Crystal & Case & Functional & Remark & Formation energy of the energetically most favourable site, charge +2 [eV] \\
\hline
oxygen vacancy, low-density amorphous InGaZnO4, 5.53 g/cc & 168-atom sample no. 6, Fermi level at the conduction band minimum, against ½O2 & HSE06 (relaxed in HSE06) & a learned potential made the glass; not checked against measurements; corrected for the glass's own relaxation & 2.50 \\